Calculated properties

bilayer CaB2Se6 was studied in r²SCAN+rVV10 (remark: this method failed a lab check: work of separation), where its work of separation equals 0.343 J/m².
Within r²SCAN+rVV10, Mg (0001) on MgSiN2 (100) (remark: this method failed a lab check: work of separation) is found to have a work of separation of 1.45 J/m².
Within r²SCAN+rVV10, Nb (110) on KTaO3 (110) (remark: this method failed a lab check: work of separation) is found to have a work of separation of 2.00 J/m².
Within r²SCAN+rVV10, KErTe2 (10-14) on cubic CdSe (110) is found to have a work of separation of 0.600 J/m², a shortest distance across of 2.85 Å and an interface dipole of -0.648 eV.
Ag(111) on BaSO4(001) (baryte structure) was studied in r²SCAN+rVV10 (remark: this method failed a lab check: a work of adhesion's change between two substrates), where its work of separation equals 0.430 J/m², its work of adhesion (at most twice the metal's surface energy) equals 0.426 J/m² and its contact angle equals 131 degrees.
hexagonal BN (0001) on ScN (100) was studied in r²SCAN+rVV10, where its work of separation equals 0.425 J/m², its shortest distance across equals 3.27 Å and its interface dipole equals -0.365 eV.
Within r²SCAN+rVV10, Sn (110) on Hf2S (0001), lattice match 3 is found to have a work of separation of 2.77 J/m², a shortest distance across of 2.86 Å and a contact potential of 0.0603 eV.
Within r²SCAN+rVV10, Pt3Ge2 (100) on hexagonal La (0001) is found to have a work of separation of 3.80 J/m², a shortest distance across of 2.81 Å and a contact potential of 1.64 eV.